Crystal & Symmetry & System & experiment & Theory & Remark & Conduction-band effective mass [m₀] \\
\hline
InCs$_2$Cl$_5$ & P4/mmm & uniaxially strained by -0.5% along [100] & - & DFT (PBEsol) & - & 0.61 \\
C$_5$H$_4$N$_2$O$_3$Te$_2$ & P-1 & - & - & rVV10 & - & 1.88 \\
Sn$_3$Pb$_4$Te$_7$ & R3m & - & - & DFT (PBEsol) & doubtful: the gap is so narrow that the bands may be inverted & 0.11 \\
As$_2$S$_2$Se & Pnnm & - & - & hybrid DFT (HSE06) & - & 0.08 \\
ZrSSe & P63mc & on the lattice of SnSSe & - & rev-vdW-DF2 & - & 0.71 \\
CdNa$_4$As$_2$ & R-3m & - & - & DFT (r2SCAN) & - & 0.18 \\
ZnSe (zinc monoselenide) & R-3m & - & ZnSe (zincblende, F-43m): electron mass = 0.17 m_e (300 K, density-of-states) & rev-vdW-DF2 & - & 0.19 \\
C$_4$H$_{20}$Cl$_6$Ir$_2$O$_6$ & P-1 & under uniaxial strain of +3% in the [100] direction, other dimensions fixed & - & r²SCAN+rVV10+SOC & doubtful & 4.40 \\